Simulation summary

missing oxygen atom with 2 added hydrogen atoms near the monolayer-WSe<sub>2</sub>/amorphous-Al<sub>2</sub>O<sub>3</sub> interface, distance from interface 1 into the amorphous Al<sub>2</sub>O<sub>3</sub>: 1.7 Å | r2SCAN+rVV10 (remark: one site in one model; one charge is only metastable; includes a wider rearrangement of the stack; the same calculation in HSE06 missed its lab check) | trap energy above the valence band of 1L WSe<sub>2</sub>, +1/0 transition -0.10 eV
non-crystalline In-Zn oxide of metal composition In:Zn = 1:2, O atom (bonded to 1 In and 3 Zn; 3.38 Å from the defect) at interstitial H (charge -1; as H on metal; nearest metals Zn at 1.8 Å, In at 2.0 Å, In at 2.1 Å, Zn at 2.9 Å and Zn at 2.9 Å) | HSE06 on r2SCAN geometries (remark: such values missed their lab check; a learned potential made the glass; usually not the lowest form at this charge; includes a lasting rearrangement of the glass) | oxygen-17 quadrupolar coupling C_Q -3.22 MHz
a-InGaZnO (In:Ga:Zn = 1:3:6), hydroxyl's O at interstitial H (charge +1) | LAK with a full core hole on r2SCAN geometries (remark: such values missed their lab check; a learned potential made the glass; some sites aren't minima in HSE06; some sites include a lasting rearrangement of the glass) | average O K-edge NEXAFS onset energy (3 sites each bonded to 1 In and 1 Zn, 0.25 Mb cross-section criterion, 1 eV broadening, aligned using the experimental ZnO peak) 533.08 eV | average O K-edge NEXAFS onset energy (6 sites each bonded to 1 In and 2 Zn, 0.25 Mb cross-section criterion, 1 eV broadening, aligned using the experimental ZnO peak) 533.45 eV | 8-site average of the K-shell photoabsorption threshold E<sub>th</sub> of O in 3-fold Zn coordination (0.25 Mb crossing, 1 eV smearing, calibrated to the experimental ZnO peak position) 533.80 eV | E<sub>centroid</sub> (O K-edge XAS, 528–548 eV, 1 eV broadening, calibrated to expt. ZnO peak, avg. of 31 sites) 539.49 eV | centroid energy E<sub>c</sub> of the O K-edge X-ray absorption spectrum (integration window 528–548 eV, 1 eV broadening, measured ZnO peak as energy calibrant, smallest value for 31 sites) 538.98 eV | center of gravity of the O K-edge absorption spectrum between 528 and 548 eV (broadened by 1 eV, calibrated against the measured peak of ZnO, highest of 31 sites) 539.92 eV
reaction in which HCl cleaves the Ti–N bond of TiF<sub>3</sub>-NH<sub>2</sub>, a model fragment of an oxidised titanium nitride surface, in an aqueous medium, extra explicit H2O: 3, etchant: 1 mol/L, preassociated, pathway: metal binds incoming ligand first | r2SCAN-D4/SMD//B3LYP-D4 (remark: this method missed its lab check; includes the metal's uptake of water; the metal may hold too few waters) | G(reactant complex) − G(separated reactants) at 25 °C -107.8 kJ/mol | Gibbs free energy difference ΔG at 25 °C of transition state 1 (Ti-Cl formation accompanied by H transfer) with respect to the sum of the isolated reactants -62.4 kJ/mol | G(intermediate) − G(separated reactants) at 25 °C (bond intact, new non-aqua ligand on the metal) -112.5 kJ/mol | G(TS2) − G(separated reactants) for the Ti–N bond-breaking step at 25 °C -53.4 kJ/mol | ΔG of the product complex vs. separated reactants (25 °C) -130.2 kJ/mol
a regular Hf-O bond near the interface of HfO2 on In-terminated InAs(001), 3.2 Å into the amorphous HfO2 from interface 1, the upper cation-terminated (001) face of InAs against HfO2, total charge 0, reaction: among the atoms of Hf-O + H2, a step that breaks In-O, In-O, O-Hf, O-Hf, Hf-O and H-H and forms In-O, In-H, O-Hf, O-H, O-Hf, Hf-O and Hf-O | r2SCAN+rVV10 + transition-state theory with a kT/h prefactor (remark: one path at one site in one model; a more direct path may be much lower; not checked against measurements) | log10 of the zero-point-energy-corrected forward reaction frequency in Hz (s⁻¹) at 125 °C 3.4 | log10 of the zero-point-energy-corrected forward reaction frequency in Hz (s⁻¹) at 400 °C 7.5 | base-10 logarithm of the reverse rate constant (s⁻¹) including zero-point energy at 125 °C 8.1 | base-10 logarithm of the reverse rate constant (s⁻¹) including zero-point energy at 400 °C 10.3
aqueous conversion of [Fe(CH2N5)2(H2O)4] (octahedral, quintet, ligand bound by 2 ring N) to [Fe(CH2N5)(CH3N5)(OH)(H2O)2] (trigonal bipyramidal, quintet, ligand bound by 2 ring N, protonated at ring N), balanced by liquid water; ligand, in any protonation state: 5-aminotetrazolate | ωB97M-V/SMD//B3LYP-D4 with no outer waters (remark: not checked against measurements) | standard Gibbs energy change at 25 °C 18.5 kJ/mol
Ru atom dissolved interstitially in amorphous ZrSiO<sub>4</sub>, q = +1, E<sub>F</sub> = E<sub>g</sub>/2 above the VBM, average of the lowest-energy sites of all cells | PBEsol on r2SCAN geometries (remark: not checked against measurements; a learned potential made the glass) | solution energy with bulk ruthenium as the reference state 2.95 eV | insertion energy relative to an isolated Ru atom -4.82 eV
HfCp(NMe2)3 adsorbed on bare β-Si3N4(0001), coverage 0.67 per nm², reacted: split into HfC11H22N3 (on N and Si) and H (on N), 1 C-H bond opened | r2SCAN+rVV10 (remark: not checked against measurements; the surface is metastable, as it has a lower form; other products may be lower) | reactive adsorption energy E<sub>ads</sub> vs. gas-phase adsorbate (more negative = stronger binding) -6.26 eV
Ti–O bond cleavage in Ti(OH)<sub>3</sub>-OTi(OH)<sub>3</sub> (a cluster model of TiO<sub>2</sub>) by H<sub>3</sub>PO<sub>4</sub> in aqueous solution, 1 M etchant, no further explicit water, pathway beginning with the metal binding the incoming group | ωB97M-V/SMD//B3LYP-D4 (remark: this method missed its lab check; the change with temperature is unreliable; the metal has fewer neighbors than in many solids, so may react far more easily than its film; the metal may hold too few waters; ωB97M-V's barriers on metals are below measured ones; forms with a further bridge, which can be much lower, were left out) | Gibbs free energy barrier at 80 °C (largest rise from the reactants or any preceding minimum) 59.8 kJ/mol | log10 of the Eyring rate constant per bond (s⁻¹) at 80 °C and 1 M etchant 4.0 | Gibbs free energy barrier at 160 °C (largest rise from the reactants or any preceding minimum) 61.9 kJ/mol | log10 of the Eyring rate constant per bond (s⁻¹) at 160 °C and 1 M etchant 5.5
GaN(10-10), with one NH2 on each top Ga and one H on each top N, after adsorbing 1.0 HCl per nm², removal of one surface atom as NH3(g), 0.99 nm² cell | RPBE//r2SCAN+rVV10 (remark: not checked against measurements; an upper bound) | lowest removal energy found among the sites, with any ligands supplied by the surface -0.05 eV
4H-SiC(0001) with a monolayer of OH bonded atop the surface Si atoms, one per Si, reaction O-H* + TiCl4 → O-TiCl3* + HCl (first ligand exchange), periodic cell with a 0.98 nm² cross section | transition-state theory on r2SCAN+rVV10 (remark: this method missed its lab check on barriers; a higher saddle may lie on the way; on the hexagonally stacked one of this polytype's two terraces) | log10(k<sub>f</sub>/s⁻¹) at 300 °C starting from the adsorbed pre-reaction complex 4.6 | log10(k<sub>f</sub>/s⁻¹) at 400 °C starting from the adsorbed pre-reaction complex 5.5
cleavage of the Si–N bond of the silicon nitride cluster model SiF<sub>3</sub>-NHSiF<sub>3</sub> by H<sub>3</sub>PO<sub>4</sub> in aqueous solution, associative alternative to the lowest reaction path identified, at 1 M etchant with 3 more explicit waters | ωB97M-V/SMD//B3LYP-D4 (remark: this method missed its lab check; ωB97M-V's Si-N barriers are far below those from measured etch rates) | Gibbs free energy barrier at 25 °C (largest rise from the reactants or any preceding minimum) 49.3 kJ/mol
bare Ir(111) surface, band of the C-H stretch of CH bonded to two C and Ir (the lower in wavenumber of 2 such; one mode per cell) at the reacting site after the step RuCp2 → Ru(C5H5)* + C5H5*, lateral cell size 1.0 nm² | r2SCAN+rVV10 (remark: not checked against measurements; the product may have lower forms) | IR intensity per cell with the field normal to the surface 1.0 km/mol
Ru/o-Hf<sub>0.5</sub>Zr<sub>0.5</sub>O<sub>2</sub>/Ru stack in short circuit ((111)-oriented Pca2_1 film, (0001)-oriented metal), 6-cation-layer film, cation-ordered, strained hcp Ru electrodes matching the film, abrupt single domain, cubic fluorite taken as zero polarization, Ta in place of Ru in the top electrode's first plane, the top interface at the head of P | RPBE on r2SCAN+rVV10 geometries (remark: not checked against measurements; the film became distorted at an interface) | out-of-plane electric field E<sub>z</sub> inside the film (negative if antiparallel to P) -3.3 MV/cm
amorphous SiBCN with 8 at.% H (Si<sub>28</sub>B<sub>24</sub>N<sub>54</sub>C<sub>8</sub>H<sub>10</sub> model), one NO molecule | r2SCAN on r2SCAN+rVV10 geometries (remark: not checked against measurements; the glass is a bond-switching model; the search can miss sites where the gas takes an electron or reacts; for the intact gas, which may also react with the glass; in some cells counted from a lower form of the glass, or a structure isn't fully relaxed, or another electronic state may be lower) | solution energy at the most stable site (relative to the free gas, negative if bound, median of 5 cells) -0.19 eV
monoclinic gallium oxide, Fe-N pair (FeGa–NO), charge +1, spin 5/2, on the Ga site with 6 O at a mean 2.00 Å and the O site with 3 Ga at a mean 1.87 Å, about Cs symmetry, nucleus: Ga with 6 O at 1.93 to 2.07 Å, 3.07 Å from the atom with the most spin, mean of 2 alike | r2SCAN on HSE06 geometries | e²qQ/h for ⁶⁹Ga 9.85 MHz | net spin within the atom's Voronoi cell 0.004 electrons